Simulation summary

Within r²SCAN, K6Au3S2 (space group Immm) is found to have a theoretical density of 4.32 g cm⁻³, a decomposition energy (negative if stable) of 51 meV/atom, a cohesive energy per atom of 2.74 eV per atom and a Fermi-level density of states of 0.13 per eV per atom.
Within r²SCAN+D4, Y2GeBr2 (space group R-3m) is found to have a theoretical density of 4.68 g cm⁻³ and a decomposition energy (negative if stable) of -79 meV/atom.
Within r²SCAN+rVV10, Te3SeO8 (space group P21) is found to have a theoretical density of 5.72 g cm⁻³, a decomposition energy (negative if stable) of 16 meV/atom and a cohesive energy per atom of 3.78 eV per atom.
Within r²SCAN+rVV10, Pd5Hg3 (space group Cmmm) is found to have a theoretical density of 14.22 g cm⁻³, a cohesive energy per atom of 3.30 eV per atom and a Fermi-level density of states of 0.29 per eV per atom.
Within r²SCAN, Li5InB3 (space group C2/m) is found to have a theoretical density of 2.42 g cm⁻³, a decomposition energy (negative if stable) of 46 meV/atom, a cohesive energy per atom of 3.43 eV per atom and a Fermi-level density of states of 0.22 per eV per atom.
Within r²SCAN+rVV10, Rb3PdC2F (space group Amm2) is found to have a theoretical density of 3.72 g cm⁻³ and a cohesive energy per atom of 4.11 eV per atom.
NaTiO(PO4) (space group Cc) was studied in r²SCAN, where its theoretical density equals 3.35 g cm⁻³, its decomposition energy (negative if stable) equals -16 meV/atom and its cohesive energy per atom equals 5.73 eV per atom.
Within r²SCAN, Ba3CaMoO7 (space group P2/m) is found to have a theoretical density of 5.71 g cm⁻³, a decomposition energy (negative if stable) of -1 meV/atom and a cohesive energy per atom of 5.73 eV per atom.